Simulation summary

At the r2SCAN level, a free-standing 1.12 nm thick (110) film of Mo (molybdenum) (Im-3m, #229) (5 layers of atoms, upper face decorated with ordered fluorine adatoms at an areal density of 7.1 nm⁻²) (remark: this method missed its lab check on elements' work functions) shows a work function Φ averaged over both faces of 4.87 eV.
According to RPBE//r²SCAN+rVV10, the Cu(100) surface carrying 1.0 adsorbed chlorine atoms per nm², with no termination before adsorption (1.01 nm^2 surface supercell) (remark: r2SCAN+rVV10 missed its lab check on level shifts) has a surface work function of 4.44 eV and a change in work function from the unmodified surface of 0.10 eV.
According to rev-vdW-DF2, an acac overlayer on the (111) face of iridium (1.03 nm² cell, acac: acetylacetonate) has a Φ(θ = 1.0 nm⁻²) of 4.63 eV, a layer-averaged Bader charge of the adsorbates at a surface density of 1.0 nm⁻² of -0.57 e, a Φ(θ = 1.9 nm⁻²) of 4.03 eV, a layer-averaged Bader charge of the adsorbates at a surface density of 1.9 nm⁻² of -0.63 e, a Φ(θ = 2.9 nm⁻²) of 3.33 eV and a layer-averaged Bader charge of the adsorbates at a surface density of 2.9 nm⁻² of -0.55 e.
At the PBEsol on rescaled r²SCAN geometries level, a free-standing 0.44 nm diameter [2-1-10] nanowire of Ru (ruthenium) (P63/mmc, #194) (periodic cell containing 3 atoms) (remark: this method missed its lab check on elements' work functions) shows a Φ of 4.40 eV.